DFT results

r2SCAN run on ideal fcc Cu crystal, strained in tension perpendicular to (513) at 0 K, lateral lattice vectors frozen, shear not allowed, minimal cell and hence no slip, tensile stress > 0 finished: σnn(ε = 31.5%) = 22.3 GPa, σnn(ε = 33%) = 22.2 GPa, σnn(ε = 36%) = 22.0 GPa, σnn(ε = 39%) = 21.7 GPa